Cu$_2$NiMn$_3$O$_8$ (R$\bar{3}$m, no. 166), (01$\bar{1}$2) slab, terminated by a half layer of Cu over Mn$_2$O$_4$, from the bulk band edges
functional: r²SCAN
E$_{vac}$ − E$_{CBM}$: 4.72 eV

TiSi2 (Fddd), Re migration by the vacancy mechanism, C54, on Ti's site, paired with a vacancy of Ti
functional: r²SCAN
remark: In r2SCAN the search met a form with two or more host atoms on other elements' sites, 1.6 eV under the path's top
3D migration energy barrier E$_m$: 5.16 eV
peak energy of the highest guest-atom jump: 5.16 eV

Ag$_5$(PO$_4$)Se (P4/nmm, no. 129), (101) slab, terminated by 2 O over O
functional: r²SCAN
O surface-atom displacement along the outward normal, referenced to the slab center: -0.06 Å

MgTe (F-43m), (100) surface, ending in half a plane of Mg over Te, from the bulk band edges
functional: HSE
E$_{vac}$ − E$_{CBM}$: 4.12 eV